First-principles data

rev-vdW-DF2 run on CH3CC/Al3Ti(110) (Al-terminated) (remark: this method missed its lab check) finished: ΔE_form (ref. CH4(g) and H2(g)) = 3.46 eV
RPBE//rev-vdW-DF2 run on P adsorbed atomically on PtSi(011) with Si termination (axes b < a < c) (remark: the same calculation in rev-vdW-DF2 missed its lab check) finished: ΔE_form (ref. PH3(g) and H2(g)) = 0.16 eV
RPBE//rev-vdW-DF2 run on HfBr2 on the mixed hafnium/nitrogen-terminated HfN (100) surface (remark: the same calculation in rev-vdW-DF2 missed its lab check) finished: formation energy referenced to solid Hf and gas-phase HBr and H2 = -3.37 eV
optB88-vdW//rev-vdW-DF2 run on adsorbed cyclo[C(CH)CCHCHCH] on the Si-terminated IrSi(011) surface (axes b < a < c) (remark: the same calculation in rev-vdW-DF2 missed its lab check) finished: ΔE_form (ref. CH4(g) and H2(g)) = 6.91 eV